At the HSE06 level, substitutional C neighboring substitutional Au in silicon-I (net spin moment: 1 μB for charge 0, 2 μB for charge -1) (remark: the spin is unsure) shows a mass-weighted lattice relaxation ΔQ between the 0 and -1 charge states of 1.50 amu^½ Å and a maximum atomic displacement between charge states 0 and -1 of 0.10 Å.

At the r2SCAN level, Si-site Au in low quartz (silica) (net spin moment: 2 μB for charge +1, 1 μB for charge 0) shows a mass-weighted lattice relaxation ΔQ between the +1 and 0 charge states of 5.33 amu^½ Å and a maximum atomic displacement between charge states +1 and 0 of 0.72 Å.

At the r2SCAN level, a N vacancy neighboring Si-site Ge in beta-silicon nitride (space group P6_3/m, #176) (on N bonded to 3 Si at 1.74 Å on average, magnetization 1 μB per cell at charge -2 and 0 μB per cell at charge -3, not the lowest-energy form at charge -3) shows a mass-weighted lattice relaxation ΔQ between the -2 and -3 charge states of 2.57 amu^½ Å and a maximum atomic displacement between charge states -2 and -3 of 0.24 Å.

At the DD-r2SCAN level, Ga-site Ag in wurtzite gallium nitride (space group P6_3mc, #186) (total magnetic moment 1 μB for q = -1 and 0 μB for q = -2, metastable configuration at q = -1) shows a mass-weighted lattice relaxation ΔQ between the -1 and -2 charge states of 1.13 amu^½ Å and a maximum atomic displacement between charge states -1 and -2 of 0.10 Å.

At the r2SCAN level, Hf-site Li in monoclinic hafnium oxide (net spin moment: 1 μB for charge 0, 0 μB for charge -1) shows a mass-weighted lattice relaxation ΔQ between the 0 and -1 charge states of 3.32 amu^½ Å and a maximum atomic displacement between charge states 0 and -1 of 0.26 Å.